Calculated properties

## NbWP2Cl2 (P-6m2)
r²SCAN+rVV10 results
remark: doubtful: the k-mesh, or the interpolation on it, may be too coarse
density of states within about 0.2 eV of the Fermi level: 0.499 states/eV per atom

## BiNbAs2Cl2 (P-6m2)
optB88-vdW results
density of states within about 0.2 eV of the Fermi level: 0.590 states/eV per atom